Simulation summary

SrAl₄O₇ (C2/c)
functional: r2SCAN0
remark: without LO-TO splitting
highest zone-center phonon: 987 cm-1

Ag₂MnSnS₄ (I-4)
functional: r2SCAN
remark: without LO-TO splitting
highest zone-center phonon: 337 cm-1